| Formula | Functional | Remark | Result |
|---|---|---|---|
| the aqueous half-reaction [RuO4(OH)]⁻ + H⁺ + e⁻ ⇌ [RuO4]⁻ + H2O | ωB97M-V/SMD//B3LYP-D4 with no outer waters | this method missed its lab check; the method's mean absolute error on like measurements is 0.49 V | standard electrode potential relative to the standard hydrogen electrode (SHE) 2.78 V |
| the gas-phase dissociation WO(NH2)⁻ → W(NH2) + O⁻ | ωB97M-V//ωB97X-D3(BJ) | not checked against measurements; a ground state's spin is unsure | dissociation energy D_0 7.06 eV |